rev-vdW-DF2 on r²SCAN+rVV10 geometries gives the reaction As-As + H2O → As-OH + H-As of one molecule with one As-As bond in amorphous As2Se3 (at one 2.52 Å bond picked for a low transition state, with the attacked As bonded to 2 Se and 1 As, and the leaving As to 2 Se and 1 As at angles of 86° and 96° to the bond) (remark: not checked against measurements; a learned potential made the glass; includes a lasting rearrangement of the glass) a pre-reactive complex energy relative to the separated reactants (free molecule and empty glass) of 0.36 eV. B3LYP-D4/C-PCM gives the first intermediate in the aqueous cleavage of the Si-Ge bond of Si(OH)3-GeH3 (a cluster model of SiGe) by F⁻ (3 further explicit waters, etchant at 1 mol/L, associative path; at this point: adduct) a Si(central)–Ge(leaving) bond length of 2.404 Å, a d(Si–F) of the new bond of 1.778 Å and an entering group–reaction centre–leaving group bond angle of 86 deg. LAK on r²SCAN geometries predicts that a Zn atom (bonded to 4 O; to 5 O without the defect; 2.72 Å from the defect) at an O vacancy (charge +2; the missing O was bonded to 4 Zn; nearest metals Zn at 1.9 Å, Zn at 2.4 Å, Zn at 2.7 Å, Zn at 2.8 Å and Ga at 3.1 Å) in amorphous Ga-Zn-O with Ga:Zn = 1:5 (remark: such values missed their lab check; a learned potential made the glass; includes a lasting rearrangement of the glass) has a ⁶⁷Zn C_Q of 20.1 MHz. CCSD(T)//PBE0-D3(BJ) gives the gas-phase reaction SiH3(NEtMe) → SiH3 + NEtMe (remark: not checked against measurements) a bond dissociation enthalpy at 298 K of 372.8 kJ mol⁻¹. HSE gives Pb (space group Fm-3m) (r2SCAN structure) a ballistic-limit conductance per cross-sectional area, current crossing the (001) plane of 0.964 ×10¹⁵ S/m², a ballistic-limit conductance per cross-sectional area, current crossing the (110) plane of 0.872 ×10¹⁵ S/m² and a ballistic-limit conductance per cross-sectional area, current crossing the (111) plane of 0.921 ×10¹⁵ S/m². r²SCAN + Boltzmann transport with a constant relaxation time predicts that Bi2Pd (space group I4/mmm) (geometry optimized at the r²SCAN level) (remark: this method missed its lab check on Hall coefficients for a constant mean free path; without dispersion, so weakly bound layers or chains may lie too far apart; the lattice has imaginary phonons at 295 K in one or more functionals) has an ordinary RH (B ∥ a, B → 0, 295 K) of -1.01 ×10⁻¹⁰ m³/C, a low-field ordinary Hall coefficient RH at 295 K for B ∥ c of -1.77 ×10⁻¹⁰ m³/C and an ordinary ⟨RH⟩ (295 K, B → 0, orientation average) of -1.26 ×10⁻¹⁰ m³/C. r²SCAN predicts that Ni2LuGe2 (space group I4/mmm) (geometry optimized at the r²SCAN level) has a ballistic-limit conductance per cross-sectional area, current crossing the (001) plane of 0.774 ×10¹⁵ S/m², a ballistic-limit conductance per cross-sectional area, current crossing the (100) plane of 0.643 ×10¹⁵ S/m², a ballistic-limit conductance per cross-sectional area, current crossing the (110) plane of 0.622 ×10¹⁵ S/m², a ballistic-limit conductance per cross-sectional area, current crossing the (101) plane of 0.685 ×10¹⁵ S/m² and a ballistic-limit conductance per cross-sectional area, current crossing the (111) plane of 0.646 ×10¹⁵ S/m². r²SCAN gives Cd on Cu's site at the intrinsic stacking fault on (111) in Cu (space group Fm-3m) (remark: this method missed its lab check) a change in fault energy per 1% of sites, estimated for a dilute random solid solution of -2.0 mJ/m². harmonic transition-state theory on rev-vdW-DF2 gives the reaction CH2C* → CH2* + C* on Si-terminated TiSi(210) (axes b < c < a) (remark: this method missed its lab check on barriers) a log10 of the forward rate coefficient in s⁻¹ at 200 °C of -5.9, a log10 of the forward rate coefficient in s⁻¹ at 300 °C of -2.6 and a log10 of the forward rate coefficient in s⁻¹ at 400 °C of -0.3. r²SCAN+rVV10 predicts that a free-standing wurtzite (P6_3mc) ZnO(10-10) slab with 6 cation layers (2×1 supercell, 3 HF adsorbed on each surface per 34 Å² cell) (remark: not checked against measurements) has an effective co-ordination number of cation layer 1, counting inwards from each face and averaging the two of 4.4, an effective co-ordination number of cation layer 2, counting inwards from each face and averaging the two of 4.0 and an effective co-ordination number of cation layer 3, counting inwards from each face and averaging the two of 4.0. HSE06 on r²SCAN geometries gives an O atom (bonded to 3 In and 1 Ga; 2.46 Å from the defect) at interstitial H (charge -1; as a hydroxyl; nearest metals Zn at 2.3 Å, Ga at 2.5 Å, In at 2.7 Å, In at 2.7 Å and In at 2.7 Å) in amorphous In-Ga-Zn oxide (In:Ga:Zn = 3:2:1) (remark: such values missed their lab check; a learned potential made the glass; it may ionize in a larger cell; metals trap two of the electrons, and in HSE06 such forms are almost never as stable as charge +1; includes a lasting rearrangement of the glass) a ¹⁷O quadrupole coupling constant (C_Q) of -3.12 MHz. r²SCAN ΔSCF on r²SCAN+rVV10 geometries gives a surface O atom (bonded to 3 Zr, and to Mo of the adsorbate; 1.2 Å below the adsorbate-free surface's top heavy atom) beside the adsorbed product of the step MoO2Cl2 → MoO2Cl* + Cl* on pristine (-111) facet of m-ZrO2 (adsorbed at a surface density of 0.75 × 10¹⁴ per cm²) (remark: its lab check passed, but had no case like this; the product may have lower forms) an O 1s core-level binding energy (CLBE, from the surface's pre-adsorption vacuum level, aligned to one measured peak) of 535.27 eV, a ΔBE(O 1s) vs. the substrate peak of 0.12 eV, an initial-state component of the O 1s binding energy shift with respect to the substrate line of 0.08 eV and a ΔBE_final(O 1s) vs. substrate peak of 0.04 eV.